First-principles data

Task: estimate the HSE06 on r2SCAN geometries result for a Zn atom (bonded to 4 O; 2.42 Å from the defect) at an O vacancy with one H 2.7 Å away (charge -1; as H on metal; the missing O was bonded to 4 In; the metals nearest to the vacant site are In at 1.9 Å, In at 2.3 Å, In at 2.6 Å, In at 2.7 Å and In at 2.8 Å) in amorphous In-Ga-Zn oxide (In:Ga:Zn = 3:1:1) (remark: such values missed their lab check; a learned potential made the glass; it may ionize in a larger cell; metals trap two of the electrons, and in HSE06 such forms are almost never as stable as charge +1).
Answer: quadrupole coupling C_Q of ⁶⁷Zn -18.4 MHz

Task: estimate the LAK on r2SCAN geometries result for a Zn atom (bonded to 4 O; 3.33 Å from the defect) at an O vacancy (charge 0; the missing O was bonded to 4 Zn; nearest metals Zn at 1.7 Å, Zn at 1.8 Å, Zn at 1.9 Å, Zn at 2.1 Å and Zn at 3.2 Å) in amorphous InZnO_x (In/Zn = 1/5) (remark: such values missed their lab check; a learned potential made the glass; it may ionize in a larger cell).
Answer: quadrupole coupling C_Q of ⁶⁷Zn 34.3 MHz

Q: What does r2SCAN meta-GGA give for a Zn atom (bonded to 4 O; 3.68 Å from the defect) at an O vacancy (charge +2; the missing O was bonded to 1 In, 1 Ga and 1 Zn; nearest metals In at 2.2 Å, Ga at 2.5 Å, Zn at 2.7 Å, Zn at 2.7 Å and In at 3.5 Å) in amorphous phase of In-Ga-Zn-O with 3:2:1 cation stoichiometry (remark: such values missed their lab check; a learned potential made the glass; the sign means little, as η is near 1)?
A: The quadrupole coupling C_Q of ⁶⁷Zn is -20.1 MHz and the field-gradient asymmetry η is 0.94.

Q: What does r2SCAN meta-GGA give for a Zn atom (bonded to 5 O at 2.01 to 2.38 Å) in amorphous GaZnO_x (Ga/Zn = 5/1) (defect-free, quenched sample 6) (remark: such values missed their lab check; a learned potential made the glass)?
A: The quadrupole coupling C_Q of ⁶⁷Zn is 18.5 MHz and the field-gradient asymmetry η is 0.60.

Task: estimate the LAK on r2SCAN geometries result for a Zn atom (with a share of the trapped electrons; neighbours O at 1.89, 1.93 and 2.18 Å; nearest metal Ga at 2.40 Å; 4.86 Å from the defect) at interstitial H (charge -1; as a hydroxyl; nearest metals Zn at 2.4 Å, Ga at 2.4 Å, Zn at 2.4 Å, Zn at 2.6 Å and Ga at 3.2 Å) in amorphous GaZnO_x (Ga/Zn = 1/1) (remark: such values missed their lab check; a learned potential made the glass; metals trap two of the electrons; includes a lasting rearrangement of the glass).
Answer: quadrupole coupling C_Q of ⁶⁷Zn 28.6 MHz and field-gradient asymmetry η 0.39

Task: estimate the HSE06 on r2SCAN geometries result for a Zn atom (bonded to 4 O; 2.72 Å from the defect) at interstitial H (charge -1; as a hydroxyl; nearest metals Zn at 2.5 Å, Ga at 2.5 Å, Zn at 2.6 Å, Zn at 2.7 Å and Zn at 3.0 Å) in amorphous GaZnO_x (Ga/Zn = 1/2) (remark: such values missed their lab check; a learned potential made the glass; metals trap two of the electrons, and in HSE06 such forms are almost never as stable as charge +1; includes a lasting rearrangement of the glass).
Answer: quadrupole coupling C_Q of ⁶⁷Zn 31.3 MHz

Task: estimate the HSE06 on r2SCAN geometries result for a Zn atom (bonded to 4 O; 3.86 Å from the defect) at an O vacancy (charge +2; the missing O was bonded to 2 Ga and 1 Zn; nearest metals Zn at 2.0 Å, Ga at 2.3 Å, Ga at 2.6 Å, In at 3.0 Å and Ga at 3.7 Å) in amorphous phase of In-Ga-Zn-O with 1:4:1 cation stoichiometry (remark: such values missed their lab check; a learned potential made the glass; includes a lasting rearrangement of the glass).
Answer: quadrupole coupling C_Q of ⁶⁷Zn -15.5 MHz

Q: What does r2SCAN meta-GGA give for a Zn atom (bonded to 4 O; 3.44 Å from the defect) at an O vacancy (charge 0; the missing O was bonded to 2 Ga and 1 Zn; nearest metals Ga at 1.6 Å, Zn at 1.8 Å, Ga at 2.3 Å, Ga at 2.5 Å and Zn at 3.4 Å) in amorphous GaZnO_x (Ga/Zn = 2/1) (remark: such values missed their lab check; a learned potential made the glass)?
A: The quadrupole coupling C_Q of ⁶⁷Zn is -24.3 MHz and the field-gradient asymmetry η is 0.39.

Q: What does r2SCAN meta-GGA give for a Zn atom (bonded to 4 O; 3.72 Å from the defect) at an O vacancy holding two H (charge +2; as one H on metal and a hydroxyl; the missing O was bonded to 3 In and 1 Zn; nearest metals In at 2.0 Å, Zn at 2.3 Å, In at 2.4 Å, In at 2.8 Å and Zn at 2.8 Å) in amorphous phase of In-Ga-Zn-O with 2:1:3 cation stoichiometry (remark: such values missed their lab check; a learned potential made the glass)?
A: The quadrupole coupling C_Q of ⁶⁷Zn is 43.3 MHz and the field-gradient asymmetry η is 0.07.

Task: estimate the r2SCAN meta-GGA result for a Zn atom (bonded to 3 O at 1.91 to 1.93 Å) in amorphous InZnO_x (In/Zn = 1/2) (defect-free, quenched sample 4) (remark: such values missed their lab check; a learned potential made the glass).
Answer: quadrupole coupling C_Q of ⁶⁷Zn 46.3 MHz and field-gradient asymmetry η 0.34

Q: What does LAK on r2SCAN geometries give for a Zn atom (bonded to 4 O; 3.97 Å from the defect) at interstitial H (charge +1; as a hydroxyl; nearest metals Ga at 2.5 Å, Zn at 2.6 Å, Ga at 2.7 Å, In at 2.7 Å and In at 2.8 Å) in amorphous In-Ga-Zn oxide (In:Ga:Zn = 1:1:2) (remark: such values missed their lab check; a learned potential made the glass; includes a lasting rearrangement of the glass)?
A: The quadrupole coupling C_Q of ⁶⁷Zn is 20.1 MHz.

Task: estimate the HSE06 on r2SCAN geometries result for a Zn atom (bonded to 4 O at 1.86 to 2.12 Å) in amorphous phase of In-Ga-Zn-O with 1:1:4 cation stoichiometry (defect-free, quenched sample 6) (remark: such values missed their lab check; a learned potential made the glass).
Answer: quadrupole coupling C_Q of ⁶⁷Zn -28.6 MHz

Task: estimate the LAK on r2SCAN geometries result for a Zn atom (bonded to 4 O; 3.07 Å from the defect) at an O vacancy holding two H (charge 0; as two H on metals; the missing O was bonded to 1 Ga and 3 Zn; nearest metals Ga at 1.6 Å, Zn at 2.1 Å, Zn at 2.2 Å, Zn at 3.0 Å and Zn at 3.5 Å) in amorphous GaZnO_x (Ga/Zn = 1/5) (remark: such values missed their lab check; a learned potential made the glass; includes a lasting rearrangement of the glass).
Answer: quadrupole coupling C_Q of ⁶⁷Zn 16.5 MHz

Task: estimate the r2SCAN meta-GGA result for a Zn atom (bonded to 3 O; to 4 O without the defect; 1.34 Å from the defect) at an O vacancy with one H 3.7 Å away (charge -1; as H on metal; the missing O was bonded to 4 Zn; the metals nearest to the vacant site are Zn at 1.3 Å, Zn at 1.7 Å, Zn at 1.7 Å, Zn at 2.8 Å and In at 3.3 Å) in amorphous InZnO_x (In/Zn = 1/3) (remark: such values missed their lab check; a learned potential made the glass; it may ionize in a larger cell; metals trap two of the electrons, and in HSE06 such forms are almost never as stable as charge +1; includes a lasting rearrangement of the glass).
Answer: quadrupole coupling C_Q of ⁶⁷Zn 30.8 MHz and field-gradient asymmetry η 0.16

Q: What does HSE06 on r2SCAN geometries give for a Zn atom (with a share of the trapped electrons; neighbours O at 1.91, 1.96 and 2.48 Å; nearest metal Ga at 2.51 Å; 1.54 Å from the defect) at an O vacancy holding one H (charge -1; as H on metal; the missing O was bonded to 1 In, 1 Ga and 2 Zn; nearest metals Zn at 1.5 Å, Ga at 1.7 Å, Zn at 2.0 Å, In at 2.6 Å and Ga at 3.5 Å) in amorphous In-Ga-Zn oxide (In:Ga:Zn = 1:3:6) (remark: such values missed their lab check; a learned potential made the glass; metals trap two of the electrons, and in HSE06 such forms are almost never as stable as charge +1)?
A: The quadrupole coupling C_Q of ⁶⁷Zn is 39.1 MHz and the field-gradient asymmetry η is 0.45.

Q: What does HSE06 on r2SCAN geometries give for a Zn atom (bonded to 4 O at 1.95 to 1.99 Å) in amorphous InZnO_x (In/Zn = 1/1) (defect-free, quenched sample 5) (remark: such values missed their lab check; a learned potential made the glass)?
A: The quadrupole coupling C_Q of ⁶⁷Zn is 12.7 MHz.